Simulation summary

According to AM05, trigonal InGa<sub>5</sub>N<sub>5</sub>Sb (space group P3m1) has a DOS within ~0.4 eV of E<sub>F</sub> of 0.110 states/eV per atom.

At the optB88-vdW level, a Bi dopant on a Sn site (6-fold site) in rhombohedral AgIn<sub>3</sub>Sn<sub>2</sub>S<sub>8</sub> (space group R3m) (1 in 4) shows a DOS within ~0.4 eV of E<sub>F</sub> of 0.077 states/eV per atom.

At the r2SCAN meta-GGA level, a neutral vacant W site in orthorhombic WMoIrRh (space group Pmmm) (32-atom cell, from the pure elements) shows a defect formation energy of 3.04 eV.

At the DFT (PBEsol) level, orthorhombic Ba<sub>3</sub>Sr<sub>3</sub>Mg<sub>3</sub>Zn<sub>2</sub>HgN<sub>3</sub> (space group Pmmm) shows an average distance from Hg to its 8 nearest neighbors of 3.414 Å.

At the r2SCAN+D3(BJ) level, a P dopant on a Te site (site 3 of 3) in triclinic Hf<sub>4</sub>S<sub>4</sub>SeTe<sub>3</sub> (space group P1) (1 in 6) (remark: doubtful: the average over energy may be far from the value at the Fermi level itself, and can even change the other way) shows a DOS within ~0.4 eV of E<sub>F</sub> of 0.163 states/eV per atom.

According to AM05, a (100)-oriented film of Ca<sub>4</sub>GeS<sub>5</sub> (about 9 Å thick (on the ordered crystal's own axes), with Pb for the outermost Ca) has a CBM depth below vacuum of 2.43 eV.

According to PET-OMat-S (machine-learned potential), the (100) face of tetragonal InSnBi (space group I4mm) (7.2 Å film) has a surface energy γ of 0.25 J/m^2.

According to revTPSS, CoRhAs2S2 (space group P21) has a threshold energy for strong absorption (10 per micrometer) of 1.460 eV, an optical reflectivity at a wavelength of 589 nm of 52.27 %, a refractive index at 589 nm of 5.183, a 589 nm extinction coefficient of 2.283, a refractive index at 193 nm of 1.314 and a 193 nm extinction coefficient of 2.037.

At the r2SCAN-L level, a W dopant on a Zr site in tetragonal ZrNbSi<sub>2</sub>As<sub>2</sub> (space group P4mm) (1 in 4) (remark: doubtful: it includes the strain energy of another functional's geometry) shows a substitution energy E<sub>sub</sub> of 1.96 eV.

According to DFT (PBEsol), a neutral La-on-In antisite (12-fold site) in tetragonal LaFeIn<sub>5</sub> (space group P4/mmm) (28-atom cell) (remark: not the ground state) has an average outward breathing displacement of the defect's nearest neighbours of 0.026 Å and a largest host-atom relaxation distance of 0.089 Å.

According to r2SCAN+SOC, triclinic Hf<sub>2</sub>Zr<sub>2</sub>C<sub>3</sub> (space group P-1) has a DOS within ~0.2 eV of E<sub>F</sub> of 0.321 states/eV per atom.

According to SOGGA, a (101) film of Ti2WSi2 (about 11 Å thick (on the ordered crystal's own axes)) has a DOS within ~0.2 eV of E<sub>F</sub> of 0.558 states/eV per atom.

At the r2SCAN+rVV10 level, the (110) face of tetragonal ZrCd (space group P4/nmm) (8.7 Å film) shows a DOS within ~0.2 eV of E<sub>F</sub> of 0.804 states/eV per atom.

According to r2SCAN+D3(BJ)-ATM, the (110) surface of CaMgLa2 (space group P4/mmm) (14.1 Å film) has a workfunction of 2.85 eV.

At the r2SCAN+SOC level, a neutral vacant Ag site (next to 4 Ag, 5 Hf and 1 Pd) in tetragonal Hf<sub>2</sub>PdAg<sub>3</sub> (space group P4mm) (24-atom cell) shows a DOS within ~0.4 eV of E<sub>F</sub> of 0.423 states/eV per atom.

At the DFT-LDA level, a Nb dopant on a W site (15-fold site) in orthorhombic W<sub>3</sub>CoB<sub>3</sub> (space group Cmcm) (1 in 18) (remark: doubtful: it includes the strain energy of another functional's geometry) shows a substitution energy E<sub>sub</sub> of -0.68 eV.

According to HSE06 hybrid DFT, a neutral vacant Sn site (site 3 of 3) in monoclinic Sn<sub>4</sub>Ge<sub>4</sub>SSe<sub>7</sub> (space group Pm) (32-atom cell, from the pure elements) (remark: doubtful: it includes the strain energy of another functional's geometry) has a defect formation energy of 1.64 eV.

According to HSE06 hybrid DFT, monoclinic Ag<sub>4</sub>Ge<sub>2</sub>S<sub>4</sub>TeSe (space group Cm) has a mixing enthalpy with respect to Cmc21 Ag<sub>2</sub>GeS<sub>2</sub>Se and Cmc21 Ag<sub>2</sub>GeS<sub>2</sub>Te of 3.122 meV atom⁻¹.

According to PET-MAD-S 1.6 (machine-learned potential), BZrN2Cl (space group I-4m2) has a lowest zone-center optical phonon frequency (negative if imaginary) of 160.7 cm^-1.

According to r2SCAN+SOC, the neutral H interstitial in tetragonal ordered Hf<sub>0.75</sub>Zr<sub>0.25</sub>C (space group P4/mmm) (32-atom cell, from the pure elements) (remark: doubtful: it includes the strain energy of another functional's geometry) has a defect formation energy of 0.81 eV.

At the r2SCAN meta-GGA level, a Hf dopant on a Ta site in hexagonal Ta<sub>2</sub>Nb<sub>2</sub>MoP<sub>5</sub> (space group P-6m2) (1 in 6) shows a DOS within ~0.4 eV of E<sub>F</sub> of 0.271 states/eV per atom.

According to r2SCAN meta-GGA, a Ge dopant on an Al site in orthorhombic Au<sub>6</sub>CuAl<sub>2</sub> (space group Fmmm) (1 in 6) has a lattice parameter a of 4.168 Å, a unit-cell edge length b of 11.23 Å, a lattice constant c of 12.53 Å, an average bond length at the dopant site (12 nearest neighbors) of 2.821 Å and a relative change in mean atomic volume of 0.806 %.

At the r2SCAN meta-GGA level, orthorhombic ordered Hf<sub>0.5</sub>Zr<sub>0.5</sub>N (space group Pmmn) shows a lattice parameter a of 3.165 Å, a unit-cell edge length b of 5.454 Å and a lattice constant c of 5.485 Å.

At the HSE06 hybrid DFT level, trigonal AlB<sub>2</sub>P<sub>3</sub> (space group P3m1) shows a calculated largest eigenvalue gap in the neighborhood of the Fermi level of 0.721 eV and a calculated HOMO-LUMO energy gap ΔE<sub>HL</sub> of 0.721 eV.